We ran r2SCAN on Hf12Te3S (space group P1) and found that its density of states within about 0.4 eV of the Fermi level is 0.610 states/eV per atom and its energy of mixing from Hf3Te and Hf3S in the I-4 structure is 19.66 meV/atom. We ran PBEsol on GaFe6Ge (space group Amm2) and found that its density of states within about 0.4 eV of the Fermi level is 0.793 states/eV per atom, its spin polarisation near the Fermi level is -13.32 %, its largest spin moment on one atom is 2.129 μB and its energy of mixing from Fe3Ge and Fe3Ga in the P63/mmc structure is -5.561 meV/atom. When an Al_Ge center (next to 1 Ge, 2 Ir and 1 Rh) in RhIrCa2Ge4 (space group Amm2) (substitution level 1/16) is calculated with PBEsol, the density of states within about 0.4 eV of the Fermi level is 0.407 states/eV per atom. When Al6Cu (space group R-3) is calculated with PBEsol, the density of states within about 0.4 eV of the Fermi level is 0.401 states/eV per atom. We ran PBEsol on Zr2Ti3Ge4 (space group P21/c) and found that its density of states within about 0.4 eV of the Fermi level is 0.613 states/eV per atom, its shear modulus (Hill average) is 95.96 GPa, its Young's modulus (Hill average) is 235.7 GPa, its Poisson's ratio (Hill average) is 0.228, its longitudinal speed of sound in a polycrystal is 6.315 km/s and its transverse speed of sound in a polycrystal is 3.748 km/s. We ran HSE06 on Cu2Co5Ru (space group P-6m2) and found that its density of states within about 0.4 eV of the Fermi level is 0.454 states/eV per atom, its spin polarisation near the Fermi level is -42.33 % and its largest spin moment on one atom is 2.080 μB. When Ga2InMg9 (space group P4/mmm) is calculated with LDA, the density of states within about 0.4 eV of the Fermi level is 0.365 states/eV per atom. We ran r2SCAN+D3(BJ) on a Va_S (q = 0) center (next to 3 Ta) in Sn3TaS2Se6 (space group P3m1) (36-atom supercell) and found that its density of states within about 0.4 eV of the Fermi level is 0.191 states/eV per atom.